## monoclinic BrClH4MgO2 (Cm, #8)
GGA-PBE results
⟨dNN⟩ (Mg site, 2-fold coordination): 2.041 Å

## monoclinic Ba4Cl3Mg2P3 (C2/m, #12)
GGA-PBEsol results
⟨dNN⟩ (Mg site, 2-fold coordination): 2.392 Å